Calculations on the initial uptake of bis(ethylcyclopentadienyl)ruthenium after the inhibitor bis(dimethylamino)dimethylsilane (100 Pa; a full layer wherever it stays) on TiN(111), with a full layer of O in the places of the next N, and H on one O in three versus methylated amorphous SiO2 (a model of SiOCH), with 2.8 Si-CH3 and 1.4 OH per nm² (precursor at 10 Pa) with transition-state theory on optB88-vdW//r2SCAN+rVV10 (no better than guessing on published processes) (remark: r2SCAN+rVV10 missed its lab check on sticking probabilities; first steps on ideal surfaces, not a film's selectivity; one patch of a glass that a learned potential made; the slab may have a lower form; this approach missed its lab check on selectivity; uptake on SiOCH may be too high; uptake on oxidised TiN is rough) yield a log₁₀ of the uptake-rate ratio of oxidized TiN to SiOCH at 250 °C of 8.1 and a log₁₀ of the uptake-rate ratio of oxidized TiN to SiOCH at 350 °C of 6.0.